Computed values

| Compound | System | Functional | Remark | Result |
|---|---|---|---|---|
| adsorbate-free InP(001) in the 2×4 mixed-dimer structure | reaction H2S(g) → SH* + H* (dissociative adsorption; SH goes to the In atom and H to the P atom) at the two atoms of one dimer (bare In and bare P), cell cross-section 2.77 nm² parallel to the surface | ωB97M-V//r2SCAN+rVV10 | not checked against measurements | E_ads of the unreacted molecule (negative = bound) -0.50 eV; reaction energy with the separated reactants as the zero of energy, to the product -1.17 eV |
| H-terminated Si(111) (one H per surface Si atom) | etch step (*Si)3SiBr + HF(g) → (*Si)2SiBrF + *SiH (HF breaking the Si-Si back bond), computational cell spanning 1.15 nm² in the surface plane | RPBE//r2SCAN+rVV10 | not checked against measurements | adsorption energy ΔE_ads of the unreacted species (more negative = more strongly bound) -0.06 eV |
| hydrogen-covered 4H-SiC(11-20) | reaction NH2(g) + H* → NH3(g) (abstraction by a radical) at a surface Si atom, cell cross-section 1.07 nm² parallel to the surface | ωB97M-V//r2SCAN+rVV10 | not checked against measurements | E_ads of the unreacted molecule (negative = bound) -0.17 eV; ΔE_rxn from the separated reactants to the separated products -0.82 eV; ΔE_rxn from the separated reactants to the adsorbed products, prior to desorption -1.03 eV; energy of desorption of the gaseous product 0.22 eV |
| fluorinated α-Al2O3(0001), with 15.3 F per nm² | ligand transfer F* + NbCl5 → Cl* + NbFCl4, which hands Cl to a top Al atom (originally bonded to 3 O and 3 F), 1.37 nm² cell | RPBE//r2SCAN+rVV10 | not checked against measurements | adsorption energy E_ads prior to reaction, with negative values for exothermic adsorption 0.35 eV; energy change of reaction at infinite separation of reactants and products, using the lowest-energy form of the surface found 1.03 eV |
| H-terminated Si0.5Ge0.5(100)-(2×1) surface with one H per dimer atom | etch step (*Ge)(*GeH)(*Si)SiH + Cl2(g) → (*Ge)(*Si)SiHCl + *GeHCl (Cl2 breaking the Si-Ge dimer bond), initial Si site coordination: 1 H at 1.49 Å + 1 Si at 2.36 Å + 2 Ge at 2.40/2.45 Å, A_cell = 1.22 nm² | HSE06-D3(BJ)//r2SCAN+rVV10 with a ωB97M-V cluster correction | not checked against measurements; one random arrangement of the alloy | adsorption energy E_ads prior to reaction, with negative values for exothermic adsorption -0.15 eV; reaction energy with the separated reactants as the zero of energy -3.36 eV |
| bare m-ZrO2(-111) surface | etch step NF3(g) → 2 F (each on 1 Zr) + F (on 2 Zr) + N (on 1 O), which forms NO, where the NO is held as a cation (NF3 breaking its N-F bond), simulation cell with a 1.33 nm² cross-section parallel to the surface | RPBE//r2SCAN+rVV10 | not checked against measurements | adsorption energy E_ads prior to reaction, with negative values for exothermic adsorption 0.22 eV; reaction energy with the separated reactants as the zero of energy -4.50 eV |
| non-crystalline SiO2 with 4.1 F atoms per square nanometre | ligand transfer F* + Hacac → acac* + HF, which hands acac to a top Si atom (originally bonded to 3 O and 1 F), simulation cell with a 1.45 nm² cross-section parallel to the surface | r2SCAN+rVV10 | not checked against measurements; one patch of a glass that a learned potential made | adsorption energy E_ads prior to reaction, with negative values for exothermic adsorption -0.69 eV; ΔE_rxn (separated reactants → separated products) 0.47 eV; ΔE_rxn (separated reactants → adsorbed products, before desorption) 0.20 eV; ΔE_des of the gaseous product 0.26 eV |
| adsorbate-free Re(0001) | etch step SF6(g) → 3 F (each on 1 Re) + SF3 (near the surface, with no covalent bond to it), where the SF3 is held as a cation (SF6 breaking its S-F bond), simulation cell with a 1.05 nm² cross-section parallel to the surface | r2SCAN+rVV10 | not checked against measurements | adsorption energy E_ads prior to reaction, with negative values for exothermic adsorption -0.32 eV; reaction energy with the separated reactants as the zero of energy -2.81 eV |
| adsorbate-free Cu(111) | reaction BCl3 → BCl2* + Cl* (dissociative adsorption), cell cross-section 0.88 nm² parallel to the surface | r2SCAN+rVV10 | not checked against measurements | E_ads of the unreacted molecule (negative = bound) -0.73 eV; reaction energy with the separated reactants as the zero of energy, to the product -1.01 eV; reaction energy relative to the separated reactants, product at the best site found -1.12 eV |
| Si0.75Ge0.25(001) 2×1, Cl-covered, strained to Si, −1.0% | reaction SiCl2(g) + Cl* → SiCl3* (insertion in a surface bond) at a surface Si atom, cell cross-section 2.36 nm² parallel to the surface | ωB97M-V//r2SCAN+rVV10 with a CCSD(T) cluster correction | not checked against measurements; one random arrangement of the alloy | E_ads of the unreacted molecule (negative = bound) -0.28 eV; reaction energy with the separated reactants as the zero of energy, to the product -1.63 eV |
| NH2/H-terminated AlN(10-10) (one NH2 per surface Al, one H per surface N) | reaction N-AlMe2* + N → N-AlMe(CH2)* + NH (hydrogen abstraction by a radical; following N-H* + AlMe3 → N-AlMe2* + CH4; the grafted Al is bonded to one N and one NH2 of the surface), calculated in a cell of 0.93 square nanometers | r2SCAN+rVV10 | not checked against measurements; no other adsorption site was searched | binding energy of the reactant to the surface (negative if bound) -0.10 eV |
| adsorbate-free β-Si3N4(0001) | etch step *Si + *NH2 + HCl(g) → *Si-Cl + NH3(g) (HCl turning NH2 into NH3; once the site has reacted with 2 HCl), computational cell spanning 1.50 nm² in the surface plane | HSE06-D3(BJ)//r2SCAN+rVV10 | not checked against measurements; the surface is metastable, as it has a lower form | adsorption energy ΔE_ads of the unreacted species (more negative = more strongly bound) -0.76 eV; ΔE (separated reactants → separated products) -0.07 eV; ΔE (separated reactants → adsorbed products) -2.36 eV; desorption energy E_des of the volatile product 2.29 eV |